Computed values

MgSr<sub>5</sub>Ba<sub>2</sub> in Pbam was studied in r²SCAN, where its on-site magnetic moment m_Ba equals -0.03 μB and its on-site magnetic moment m_Mg equals 0.12 μB.
Co<sub>6</sub>FeMn in Amm2 was studied in r²SCAN, where its on-site magnetic moment m_Mn equals 3.37 μB and its on-site magnetic moment m_Fe equals 3.00 μB.
Within r²SCAN, In<sub>2</sub>MgSc<sub>9</sub> in P4/mmm is found to have an on-site magnetic moment m_In of -0.07 μB.
Within r2SCAN+rVV10, CrK<sub>2</sub>Se<sub>3</sub> in C2/c is found to have an on-site magnetic moment m_Cr of 2.22 μB.